Computed values

We ran r2SCAN+rVV10 on tetragonal rubidium hexaiodotellurate(IV) and found that its hole mass (in the ab plane) is 0.62 m_e and its hole mass (along c) is 28 m_e.
We ran r2SCAN+rVV10 on La4YSe5 (I4/m) and found that its states at the Fermi level per eV per atom of its element (La 5d) is 0.88, its states at the Fermi level per eV per atom of its element (La 4f) is 0.22, its states at the Fermi level per eV per atom of its element (Y 4d) is 0.80 and its states at the Fermi level per eV per atom of its element (Se 4p) is 0.069.
When tetragonal AuCu<sub>2</sub>Ni (P4/mmm) is calculated with r2SCAN, the mean Bader charge (Ni) is -0.03 e, the mean Bader charge (Cu) is 0.18 e and the mean Bader charge (Au) is -0.32 e.
When Rb3TbHo2O6 (C2/m) is calculated with r2SCAN, the nearest neighbours (Ho–O) is 2.30 Å, the nearest neighbours (Tb–O) is 2.32 Å and the nearest neighbours (Rb–O) is 2.90 Å.
When monoclinic Bi<sub>14</sub>Cd<sub>8</sub>Ba<sub>11</sub> (C2/m) is calculated with r2SCAN+rVV10, the states at the Fermi level is 0.12 per eV per atom.
When monoclinic HfCrCuS<sub>4</sub> (Cm) is calculated with r2SCAN shifted to the HSE06 gap, the refractive index at 589 nm (at 46° from c) is 3.36, the refractive index at 589 nm (at 37° from a) is 3.94 and the refractive index at 589 nm (along b) is 4.14.
We ran r2SCAN shifted to the HSE06 gap on trigonal SmPr<sub>2</sub>N<sub>3</sub> (P-3m1) and found that its refractive index at long wavelengths is 3.79, its electronic permittivity is 14.3, its refractive index at 589 nm is 2.68, its birefringence at long wavelengths is 0.022, its birefringence at 589 nm is 0.007 and its onset of direct absorption at 1 per μm is 0.69 eV.
We ran r2SCAN on tetragonal Pt<sub>12</sub>Fe<sub>3</sub>Mn (P4/mmm) and found that its mean Bader charge (Mn) is 1.12 e, its mean Bader charge (Fe) is 1.05 e and its mean Bader charge (Pt) is -0.36 e.